At the r²SCAN+U level, Mg<sub>30</sub>CoCrO<sub>32</sub> [P4/mmm] shows a mean electron effective mass of 45.00 m_e.
According to DFT-r2SCAN, Sc<sub>2</sub>Rh<sub>5</sub>BeB<sub>2</sub> [P4/mbm] has a states at the Fermi level of 0.39 per eV per atom.
According to r²SCAN+rVV10, C<sub>9</sub>H<sub>3</sub>F<sub>5</sub>O<sub>2</sub> [P-1] has a mean Bader basin volume (C) of 8.3 Å³, a mean Bader basin volume (H) of 4.0 Å³, a mean Bader basin volume (O) of 16.1 Å³ and a mean Bader basin volume (F) of 14.8 Å³.
At the DFT-r2SCAN level, Ta<sub>6</sub>W<sub>5</sub>Ru [Immm] shows a states at Fermi level with spin-orbit coupling of 0.44 per eV per atom and a cohesive energy with spin-orbit coupling of 7.62 eV/atom.
At the r²SCAN+rVV10 level, Ir(HF<sub>2</sub>)F<sub>4</sub> [C2/m] shows a nearest neighbours (H–F) of 1.15 Å and a nearest neighbours (Ir–F) of 1.86 Å.
According to DFT-r2SCAN, Hf2FePd [P4/mmm] has a width of hyperbolic range of 0.00 eV and a mean interband ε2 from 800 to 2500 nm of 36.
At the r²SCAN+rVV10 level, SnGe<sub>5</sub>Te<sub>7</sub> [Cmc2<sub>1</sub>] shows a volume of 28 Å³/atom.
According to DFT-r2SCAN, HfRhIr<sub>2</sub> [P4/mmm] has an absorption of a small sphere in water (400 to 700 nm) of 11 μm²/μm³ and an absorption of a small sphere in water (700 to 1350 nm) of 4.2 μm²/μm³.
At the r²SCAN+rVV10 shifted to the HSE06 gap level, C18H16Cl2N2O2 [P-1] shows a refractive index at 589 nm (at 40° from b) of 1.66, a refractive index at 589 nm (at 19° from a) of 1.81 and a refractive index at 589 nm (at 44° from c) of 1.93.
At the DFT-r2SCAN level, LaCu<sub>3</sub>Ni<sub>4</sub>O<sub>12</sub> [Im-3] shows a mean spins with what they induce (Ni) of 1 μB.
According to r²SCAN+rVV10, Bi3SCl7 [P3m1] has an electron density of states mass of 0.97 m_e, an effective density of conduction states at 300 K of 2.4e+19 per cm³, a distance to the next conduction band of 0.58 eV, a hole mass of 4.7 m_e, a hole density of states mass of 11 m_e and an effective density of valence states at 300 K of 8.8e+20 per cm³.
At the r²SCAN+rVV10 shifted to the HSE06 gap level, Rb<sub>2</sub>HgZn<sub>2</sub>Se<sub>4</sub> [C2/m] shows a calculated onset above band gap of 0.89 eV, an onset of direct absorption at 10 per μm of 3.25 eV, a direct absorption at 589 nm of 0.27 per μm and an efficiency of an ideal solar cell 0.5 μm thick by direct absorption of 11.0 %.